Calculated properties

We ran transition-state theory on rev-vdW-DF2//r²SCAN+rVV10 on the reaction N-[C4H8O]* + RuCp2 → N-Ru(C5H5)* + [C4H8O]C5H5* (RuCp2 = bis(cyclopentadienyl)ruthenium) at a full inhibitor layer of butanal (bound by butanal → C4H8O*; 0.9 per nm²) on amorphous Si3N4 film surface with NH2 and NH site densities of 4.3 and 4.3 nm⁻², respectively (10 Pa gas pressure, 1.16 nm² cell) (remark: not checked against measurements; a higher saddle may lie on the way; from a constrained structure, not a true saddle; its edge-sharing tetrahedra may be unusually reactive; one patch of a glass that a learned potential made; the slab has a lower form; with estimated vibrations) and found that its log10 k_fwd (k_fwd in s⁻¹, adsorbed reactant) at 250 °C is -23.5.

We ran transition-state theory on rev-vdW-DF2//r²SCAN+rVV10 on the reaction MoOF3* + H2 → MoHF3(OH)* on model SiOCH (amorphous SiO2, methylated, Si-CH3: 2.8/nm², OH: 1.4/nm²) after the step MoOF4 + O-H* → O-MoOF3* + HF (10 Pa gas pressure, 1.45 nm² cell) (remark: not checked against measurements; one patch of a glass that a learned potential made; the adsorbed and transition states count from slightly different forms of the surface; the reference surface relaxed to a lower form; the slab may have a lower form; with estimated vibrations) and found that its log10 k_fwd (k_fwd in s⁻¹, adsorbed reactant) at 250 °C is -9.2.

We ran transition-state theory on ωB97M-V//r²SCAN+rVV10 on the reaction O-H* + Mo(NtBu)2(NMe2)2 → O-Mo(NtBu)2(NMe2)* + HNMe2 (Mo(NtBu)2(NMe2)2 = bis(tert-butylimido)bis(dimethylamido)molybdenum) at a full inhibitor layer of ethanol (bound by EtOH + OH* → C2H5O* + H2O; 5.4 per nm²) on amorphous Al2O3 with 7.2 OH per nm² (1.11 nm² cell, gas at 10 Pa) (remark: not checked against measurements; a surface atom is drawn up, over an unknown barrier; an unconfirmed saddle; crowded by its periodic images; one patch of a glass that a learned potential made; the slab has a lower form; with estimated vibrations) and found that its log10 k_fwd (k_fwd in s⁻¹, adsorbed reactant) at 250 °C is -15.2.

When the reaction [C2H5S]* + HfCp(NMe2)3 → NMe2* + [C2H5S]Hf(C5H5)(NMe2)2 (HfCp(NMe2)3 = (cyclopentadienyl)tris(dimethylamido)hafnium) at a full inhibitor layer of ethanethiol (bound by EtSH → C2H5S* + ½ H2; 6.1 per nm²) on clean W(110) (10 Pa gas pressure, 1.48 nm² cell) is calculated with transition-state theory on optB88-vdW//r²SCAN+rVV10 (remark: not checked against measurements; from a constrained structure, not a true saddle; with estimated vibrations), the log10 k_fwd (k_fwd in s⁻¹, adsorbed reactant) at 250 °C is -53.3.

When the reaction HfCp2Cl2 → Hf(C5H5)2Cl* + Cl* (HfCp2Cl2 = dichlorobis(cyclopentadienyl)hafnium) at a full inhibitor layer of butanethiol (bound by BuSH → C4H9S* + ½ H2; 5.7 per nm²), less one molecule per cell, on clean Ru(0001) (10 Pa gas pressure, 1.57 nm² cell) is calculated with transition-state theory on rev-vdW-DF2//r²SCAN+rVV10 (remark: not checked against measurements; its electronic state is in doubt; with estimated vibrations), the log10 k_fwd (k_fwd in s⁻¹, adsorbed reactant) at 250 °C is -12.1.

We ran transition-state theory on rev-vdW-DF2//r²SCAN+rVV10 on the reaction aniline → NHPh* + H* (by N-H scission, with the H going to the surface's N) on bare (100) face of TiN (10 Pa gas pressure, 1.16 nm² cell) (remark: this method missed its lab check on sticking probabilities; with estimated vibrations) and found that its log10 k_fwd (k_fwd in s⁻¹, adsorbed reactant) at 250 °C is 5.8.

We ran transition-state theory on HSE06-D3(BJ)//r²SCAN+rVV10 on the reaction SiPh(OMe)3 → SiPh(OMe)2* + OMe* (SiPh(OMe)3 = trimethoxy(phenyl)silane) on amorphous HfO2 film surface with an areal OH density of 6.7/nm² (10 Pa gas pressure, 1.19 nm² cell) (remark: r2SCAN+rVV10 missed its lab check on sticking probabilities; a lower path may exist; a proton moves first, over the path's highest saddle; includes a surface proton's move; one patch of a glass that a learned potential made; other bonds change too) and found that its log10 k_fwd (k_fwd in s⁻¹, adsorbed reactant) at 250 °C is 12.3.

We ran transition-state theory on optB88-vdW//r²SCAN+rVV10 on the reaction SiMe2(NMe2)2 → SiMe2(NMe2)* + NMe2* (SiMe2(NMe2)2 = bis(dimethylamino)dimethylsilane) on bare Cu(111) (0.88 nm² cell, gas at 10 Pa) (remark: r2SCAN+rVV10 missed its lab check on sticking probabilities; a lower path may exist; crowded by its periodic images; with estimated vibrations) and found that its log10 k_fwd (k_fwd in s⁻¹, adsorbed reactant) at 250 °C is -1.7.

We ran transition-state theory on HSE06-D3(BJ)//r²SCAN+rVV10 on the reaction MoCp2H2 → MoH(C5H5)2* + H* (MoCp2H2 = bis(cyclopentadienyl)dihydridomolybdenum) on amorphous TiO2 with 4.1 OH per nm² (1.46 nm² cell, gas at 10 Pa) (remark: r2SCAN+rVV10 missed its lab check on sticking probabilities; one patch of a glass that a learned potential made; with estimated vibrations) and found that its log10 k_fwd (k_fwd in s⁻¹, adsorbed reactant) at 250 °C is -4.7.